harmonic transition-state theory on optB88-vdW//rev-vdW-DF2 gives the reaction AlCpI2* → AlCpI* + I* on Al/Co-terminated CoAl(110) (remark: the same calculation in rev-vdW-DF2 missed its lab check on barriers; close to its periodic image, so may depend on the cell's size; the barrier may be far too high, as the path may not begin at the reactant's lowest pose; no saddle was found on the path) a log₁₀(k_−1/s⁻¹), reverse step, per site with θ = 1 for each reacting adsorbate, T = 300 °C of 8.8 and a log10 of the reactive sticking coefficient at 300 °C of 0.0.

r2SCAN ΔSCF on r2SCAN+rVV10 geometries gives a C atom (bonded to 3 F and C) of intact adsorbed CF3COOH on hydroxyl-covered monoclinic HfO2(-111) with OH densities of 2.3 nm⁻² (terminal) and 2.3 nm⁻² (bridging) (surface coverage 0.76 nm⁻²) (remark: its lab check passed, but had no case like this; at best metastable, as a reacted form is lower; a bond of the surface opens) a C 1s binding energy (referenced to the vacuum level of the adsorbate-free surface, calibrated to one measured line) of 296.84 eV.

B2GP-PLYP-D3(BJ)//ωB97X-D3(BJ) gives the reaction InH3(OH2)(g) + e⁻ → InH3⁻(g) + H2O(g) (remark: not checked against measurements) a thermochemical threshold Eth(0 K) of -0.05 eV.

r2SCAN gives an adsorbed Ni atom on Al/Ni-terminated NiAl(110) (CsCl type) (without surface reconstruction) (remark: not checked against measurements; uses lower magnetic states in which it wasn't relaxed) an effective formation energy (stoichiometric bulk reference, 300 °C) of 1.50 eV.

r2SCAN predicts that an interstitial B atom at the TiN(111)/C54-TiSi2(001) coincidence interface with Ti termination on the TiN side (most stable site, one solute atom per 1.38 nm², matched at 7:19 surface cells, rotated by 4.2°, TiN strained by -3.1% and -3.6%, with a the shortest axis and c the longest) (remark: an idealized interface, with no sites tried inside the TiN; may not be fully relaxed; the host has moments that may be an artifact; the interface was relaxed in a higher electronic state) has a shortest B–Si interatomic distance involving the solute of 1.92 Å, a shortest B–Ti interatomic distance involving the solute of 2.26 Å, a μ_Hirshfeld(B solute) of 0.00 μB and a V_Vor(B solute) of 9.9 Å³.

RPBE//rev-vdW-DF2 predicts that SiH3OC(CH3)(CHC(CH3)(O))(ads) → SiH2OC(CH3)(CHC(CH3)(O))(ads) + H(ads) on CoSi2(111) (Si-terminated) (remark: not checked against measurements; a lower, chelated state may have been missed) has a ΔrE for separately adsorbed species of -0.95 eV.

LAK on r2SCAN geometries gives an O atom (bonded to 2 In and 1 Ga; 3.87 Å from the defect) at interstitial H (charge +1; as a hydroxyl; nearest metals Ga at 2.5 Å, Ga at 2.6 Å, In at 2.6 Å, Ga at 2.9 Å and Zn at 3.1 Å) in amorphous InGaZnO4 (remark: such values missed their lab check; a learned potential made the glass) a ¹⁷O quadrupole coupling constant (C_Q) of 5.41 MHz.

r2SCAN with HSE06 band edges gives a N interstitial defect in HZO in P21, No. 4 (chemically ordered alloy) (remark: a lower state may be missing; the host's gap may be too narrow) a (+3/+1) level relative to the valence band maximum of 1.40 eV, a (+3/+1) level's depth below the conduction band minimum of 4.31 eV, a (+1/0) level relative to the valence band maximum of 1.95 eV, a (+1/0) level's depth below the conduction band minimum of 3.76 eV, a (0/-1) level relative to the valence band maximum of 2.79 eV and a (0/-1) level's depth below the conduction band minimum of 2.92 eV.

ωB97M-V//ωB97X-D3(BJ) gives the electron-impact fragmentation of CH2FCHF2 gas into the anion CHF2⁻ and the cation CH2F⁺ (parent molecule: 1,1,2-trifluoroethane) (remark: not checked against measurements) a thermochemical threshold Eth(0 K) of 12.20 eV.

r2SCAN gives a Si vacancy near the interface of SiO2 on Si(001) (model 3) (4.8 Å into the Si from interface 2, at a site bonded to 4 Si) (remark: one site in one model; a nearby site is lower; a lower state of another sort isn't counted; the defect moves or rebonds away from this site; not converged with the cell's size; the same calculation in HSE06 missed its lab check) an effective Hubbard correlation energy U of the defect at charge 0 of 0.24 eV.

r2SCAN on r2SCAN+rVV10 geometries gives one N2 molecule in a-Al2SiO5 (remark: not checked against measurements; a learned potential made the glass; in some cells counted from a lower form of the glass) a ΔE_sol (free gas → lowest-energy site, negative if exothermic, median over 5 cells) of 0.40 eV.

harmonic transition-state theory on RPBE//rev-vdW-DF2 predicts that the CH3NH* → CH3N* + H* step on the Ni-terminated δ-Ni2Si(100) slab (axes b < a < c) has a base-10 logarithm of the forward reaction rate constant in s⁻¹ at 200 °C of -1.9, a base-10 logarithm of the forward reaction rate constant in s⁻¹ at 300 °C of 0.8, a base-10 logarithm of the forward reaction rate constant in s⁻¹ at 400 °C of 2.6 and a log₁₀(k_−1/s⁻¹), reverse step, per site with θ = 1 for each reacting adsorbate, T = 300 °C of 3.8.

PBE0-D3(BJ)//ωB97X-D3(BJ) predicts that the gas-phase ion-pair formation e⁻ + Si2HCl5 → SiHCl2SiCl2⁺ + Cl⁻ + e⁻ (parent molecule: pentachlorodisilane) (remark: not checked against measurements) has a thermochemical threshold Eth(0 K) of 8.51 eV.

HSE06-D3(BJ) on r2SCAN+rVV10 geometries predicts that an antiparallel bilayer of MoS2 midway between AbA BaB and AbA CbC stacking (stacking sequence read from the bottom up, capital letters denote anions) (remark: not checked against measurements; sensitive to the layer spacing, which this method didn't relax) has a relative energy with respect to AbA BaB stacking of 29.61 meV per unit cell.

PBEsol predicts that polar orthorhombic (Pca21) Hf0.5Zr0.5O2 with Gd on 6.25% of the cation sites and compensating vacancies on 1.56% of the O sites (clamped to the polar phase's (001) plane at -3% biaxial strain, in its own lowest orientation, one quasi-random Hf15Zr15Gd2O63 cell) (remark: not checked against measurements) has a total energy relative to the ferroelectric orthorhombic (Pca2_1) film of -58.8 meV per formula unit.

harmonic transition-state theory on r2SCAN+rVV10//rev-vdW-DF2 predicts that the reaction C2H5* → C2H4* + H* on Al-terminated θ-CuAl2(001) precovered with 4.1 C2H5 per nm² (slab area 1.46 × 10⁻¹⁴ cm² per cell) (remark: the same calculation in rev-vdW-DF2 missed its lab check on clean surfaces' barriers; the surface itself rearranges) has a base-10 logarithm of the forward reaction rate constant in s⁻¹ at 200 °C of -2.9, a base-10 logarithm of the forward reaction rate constant in s⁻¹ at 300 °C of -0.1, a base-10 logarithm of the forward reaction rate constant in s⁻¹ at 400 °C of 1.9 and a log₁₀(k_−1/s⁻¹), reverse step, per site with θ = 1 for each reacting adsorbate, T = 300 °C of 0.3.